Simulation summary

TASK gives interstitial oxygen near the interface between amorphous HfO2 and the underlying amorphous Al2O3 (layer: amorphous Al2O3, distance from interface 1: 1.7 Å, bonded atoms: 2 Al + 1 Hf (charge +2), 3 Al (charge -2)) (remark: one site in one model; a metastable level in HSE06; its depth differs with its charge; the same calculation in HSE06 missed its lab check) a transition level above valence band of amorphous HfO2 (0/-1) of 1.42 eV.